Simulation summary

the first transition state in the aqueous cleavage of the Si-O bond of Si(OH)3-OB(OH)2 (a cluster model of borosilicate glass) by H3PO4 with H3O⁺, 3 further explicit waters, etchant at 1 mol/L, its parts already together, associative path; at this point: Si-O forms by ωB97M-V/SMD//B3LYP-D4 -> Si–O(leaving group) Wiberg bond index 0.64, net atomic charge of the silicon centre from intrinsic atomic orbitals 1.93 e, IAO-derived partial atomic charge on the O being displaced -0.87 e, Wiberg bond order (WBO) of the forming silicon–oxygen bond 0.19
diamond cubic Si in Fd-3m, Pt on Si's site next to Zn on Si's site, charge -1, spin 1/2, about Cs symmetry, nucleus: Si with 4 Si at 2.36 Å, 5.99 Å from the atom with the most spin, mean of 2 alike by HSE06 (remark: sensitive to the k-mesh; the isotropic part lacks core polarization) -> ²⁹Si Fermi contact term -17.3 MHz, axial spin-dipolar term b of the ²⁹Si A-tensor (A∥ = a$_{iso}$ + 2b) -2.18 MHz
amorphous 2:1:2 indium-gallium-zinc oxide, O atom (bonded to 1 In, 1 Ga and 2 Zn at 1.87 to 2.22 Å), quenched sample no. 7, free of defects by r²SCAN (remark: such values missed their lab check; a learned potential made the glass) -> ¹⁷O quadrupole coupling constant (C_Q) -4.03 MHz, quadrupolar asymmetry parameter η$_{Q}$ 0.31
diffusion of Ni along the fcc Rh Σ5 (210)[001] symmetric tilt GB by RPBE (remark: the same calculation in r2SCAN missed its lab check) -> excess energy of Ni on a substitutional site over the most favorable Ni configuration there 0.00 eV, ΔE(Ni_Rh–V_Rh) vs. the lowest-energy Ni configuration there 1.01 eV, ΔE of the Ni interstitial or interstitialcy vs. the most stable Ni configuration there 0.22 eV